Calculated properties

ZrSe3 (P21/m, #11) (-3% biaxial strain in the (001) plane) was studied in rVV10, where its DOS within ~0.2 eV of EF equals 0.168 states/eV per atom, its E(ε) − E(0) equals 17.35 meV per atom and its half-trace of the in-plane stress tensor (compression negative) equals -3.736 GPa.